Computed values

| Formula | Symmetry | System | Functional | Result |
|---|---|---|---|---|
| MgCdZn2Se4 | I-42m | - | HSE06 | calculated smallest valence-to-conduction band separation at the same k-point 2.35 eV; density 4.78 g/cm³; energy relative to competing phases 15 meV atom⁻¹ |
| SrPtGe2 (strontium platinum germanide) | Cmcm, #63 | - | r²SCAN | transport spin polarization (negative if minority spins dominate) 0.00 %; min. plasma freq. over all directions 3.70 eV; largest principal value of the plasma frequency tensor 4.78 eV; resistivity–MFP product 18.3 10⁻¹⁶ Ω m²; ρλ along the best axis 16.4 10⁻¹⁶ Ω m²; ρ × λ (worst-case axis) 24.1 10⁻¹⁶ Ω m² |
| ScTi4N5 (scandium titanium nitride) | Immm, #71 | (010)-oriented surface | r²SCAN | E_surf 1.45 J/m2 |
| monoclinic gadolinium molybdate | - | - | a symmetry test for piezoelectricity | (e31,f²/ε)_max 0.0 GPa; hydrostatic piezoelectric coefficient dh 0.0 pC/N; maximum shear piezoelectric coefficient 0.0 pC/N; highest piezoelectric coupling k² for thickness-shear vibration 0.0 % |